crystal	system	method	remark	net Bader charge of the tungsten atom in the ground state [e]	Bader charge on W in the core-hole state, including the charge of the hole [e]
adsorbate-free W(110)	surface W atom (bonded to 10 W, and to I of the adsorbate; level with the adsorbate-free surface's top heavy atom; one of 6 alike) beside reacted TiI4 (split into I3Ti (on W) and I (on W)), coverage 0.88 per nm²	r2SCAN on r2SCAN+rVV10 geometries	other products may be lower	0.01	-0.57